Computed values

[r²SCAN ΔSCF on r²SCAN+rVV10 geometries] adsorbate-free Ru (0001) facet, surface Ru atom (bonded to 9 Ru, and to O of the adsorbate; level with the adsorbate-free surface's top heavy atom; one of 3 alike) beside the adsorbed product of the step Cu(acac)2 → Cu(acac)* + acac*, surface coverage 0.99 nm⁻² (remark: its lab check passed, but had no case like this; the product may have lower forms): Ru 3d5/2 binding energy (referenced to the Fermi level, calibrated to one measured line) = 279.88 eV, ΔEB(Ru 3d5/2) relative to the substrate line = -0.11 eV, Ru 3d5/2 BE shift from the substrate line (initial-state part only) = -0.08 eV, final-state contribution to the Ru 3d5/2 core-level shift relative to the substrate peak = -0.03 eV